HSE06 hybrid DFT run on AlRbSbH(11-20) slab in R3m, 4.4 Å slab finished: calculated smallest direct gap = 2.330 eV
r2SCAN+rVV10 run on Nb2Co3Al in P63/mmc finished: electronic density of states near the Fermi level (within about 0.4 eV) = 1.182 states/eV per atom